Computed values

Crystal	Space group	Theory	in-plane ρ<sub>0</sub> × λ (⊥ c) [10⁻¹⁶ Ω m²]	Bulk resistivity × MFP, c direction [10⁻¹⁶ Ω m²]	VRH Poisson's ratio	Polycrystalline longitudinal sound velocity [km/s]	Polycrystalline shear wave velocity [km/s]	Debye characteristic temperature from elastic data [K]
Ta<sub>2</sub>VN<sub>3</sub>	P-62m	r²SCAN	29.29	29.06	0.254	7.051	4.047	605.4